Computed values

Calculations on hexagonal NaSnAs (#186) with r2SCAN meta-GGA yield a net magnetization of 0.00 μ_B/atom.
Calculations on trigonal SrAs2O6 (#162) with HSE06 hybrid DFT yield a net magnetization of 0.00 μ_B/atom.
With optB86b-vdW, we obtain for hexagonal TiBr2 (#194) a net magnetization of 0.00 μ_B/atom.
With r2SCAN+rVV10, we obtain for orthorhombic Ge3SiAs4Se4 (#34) a net magnetization of 0.00 μ_B/atom.
Calculations on NaAlH4 (I-4) with r2SCAN meta-GGA yield a net magnetization of 0.00 μ_B/atom.
Calculations on cubic BaCd2 (#227) with r2SCAN+rVV10 yield a net magnetization of 0.00 μ_B/atom.
With r2SCAN+rVV10, we obtain for rhombohedral Zr2N2ICl (#160) a net magnetization of 0.00 μ_B/atom.
Calculations on orthorhombic Y3Ir2Ge3 (#63) with r2SCAN meta-GGA yield a net magnetization of 0.00 μ_B/atom.